Calculated properties

r2SCAN on HSE06 geometries gives a nitrogen–boron divacancy in hexagonal boron nitride (at the measured lattice, charge -1, spin 1/2, about C2v symmetry, nucleus: B with 3 N at 1.40 to 1.50 Å, 1.4 Å from the atom with the most spin, mean of 2 alike) (remark: in a test radical the isotropic part was over 25% off the all-electron value) an isotropic ¹¹B hyperfine coupling a of 10.3 MHz and an axial ¹¹B hyperfine coupling b (A∥ = a + 2b) of 5.28 MHz.

HSE06 gives B on Hf's site in monoclinic HfO2 in P21/c (charge 0, spin 1/2, about C1 symmetry, nucleus: B with 3 O at 1.37 to 1.40 Å and 1 Hf at 2.54 Å, part of the defect, 3.39 Å from the atom with the most spin) (remark: in a test radical the isotropic part was over 25% off the all-electron value) an isotropic ¹¹B hyperfine coupling a of -0.03 MHz and an axial ¹¹B hyperfine coupling b (A∥ = a + 2b) of 0.53 MHz.

PBEsol on HSE06 geometries predicts that a complex of substitutional nitrogen and substitutional boron in diamond cubic silicon in Fd-3m, No. 227 (charge -1, spin 1/2, about C3v symmetry, nucleus: B with 3 Si at 2.01 Å, part of the defect and with the most spin) (remark: sensitive to the k-mesh) has an isotropic ¹¹B hyperfine coupling a of 24.5 MHz, an axial ¹¹B hyperfine coupling b (A∥ = a + 2b) of 12.0 MHz, a quadrupole coupling eQVzz/h of ¹¹B of 2.87 MHz and a net spin on the atom (in its Voronoi cell) of 0.243 electrons.

r2SCAN on HSE06 geometries gives a complex of nitrogen on the oxygen site and boron on the silicon site in quartz (silicon dioxide) in P3_221, No. 154 (charge -1, spin 1/2, about C1 symmetry, nucleus: B with 3 O at 1.47 Å and 1 N at 1.53 Å, part of the defect, 1.53 Å from the atom with the most spin) (remark: in a test radical the isotropic part was over 25% off the all-electron value) an isotropic ¹¹B hyperfine coupling a of -25.8 MHz and an axial ¹¹B hyperfine coupling b (A∥ = a + 2b) of 2.68 MHz.

r2SCAN on HSE06 geometries gives B on Si's site next to O on C's site in 4H-SiC in P63mc (4H polytype, charge 0, spin 1/2, on the hexagonal site of C and the quasi-cubic site of Si, about Cs symmetry, nucleus: B with 3 C at 1.65 Å, part of the defect and with the most spin) (remark: in a test radical the isotropic part was over 25% off the all-electron value) an isotropic ¹¹B hyperfine coupling a of 63.7 MHz and an axial ¹¹B hyperfine coupling b (A∥ = a + 2b) of 19.7 MHz.

DD-PBE0 on HSE06 geometries gives a complex of phosphorus on the silicon site and boron on the silicon site in beta-silicon nitride (charge -1, spin 1/2, about C1 symmetry, nucleus: B with 4 N at 1.59 to 1.61 Å, part of the defect, 3.04 Å from the atom with the most spin) (remark: this charge is never the stable one) an isotropic ¹¹B hyperfine coupling a of 64.7 MHz, an axial ¹¹B hyperfine coupling b (A∥ = a + 2b) of 5.87 MHz, a quadrupole coupling eQVzz/h of ¹¹B of -0.24 MHz and a net spin on the atom (in its Voronoi cell) of 0.056 electrons.

r2SCAN on HSE06 geometries predicts that a complex of a silicon vacancy defect and boron on the germanium site in zinc-blende SiGe (an ordered alloy, charge -1, spin 1, about C3v symmetry, nucleus: B with 3 Si at 2.04 Å, part of the defect, 4.22 Å from the atom with the most spin) (remark: the ground state is unsure; in a test radical the isotropic part was over 25% off the all-electron value) has an isotropic ¹¹B hyperfine coupling a of 0.00 MHz and an axial ¹¹B hyperfine coupling b (A∥ = a + 2b) of -0.36 MHz.

DD-PBE0 on HSE06 geometries predicts that a complex of a nitrogen self-interstitial and boron on the gallium site in wurtzite gallium(III) nitride in P6_3mc, No. 186 (charge 0, spin 1/2, about Cs symmetry, nucleus: B with 4 N at 1.50 to 1.65 Å, part of the defect, 1.5 Å from the atom with the most spin) has an isotropic ¹¹B hyperfine coupling a of -17.6 MHz, an axial ¹¹B hyperfine coupling b (A∥ = a + 2b) of 2.64 MHz, a quadrupole coupling eQVzz/h of ¹¹B of -0.54 MHz and a net spin on the atom (in its Voronoi cell) of 0.001 electrons.

r2SCAN on HSE06 geometries predicts that B on Ge's site in alpha-quartz GeO2 in P3121 (charge 0, spin 1/2, about C1 symmetry, nucleus: B with 3 O at 1.37 to 1.38 Å, part of the defect, 2.53 Å from the atom with the most spin) (remark: in a test radical the isotropic part was over 25% off the all-electron value) has an isotropic ¹¹B hyperfine coupling a of -0.47 MHz and an axial ¹¹B hyperfine coupling b (A∥ = a + 2b) of 1.22 MHz.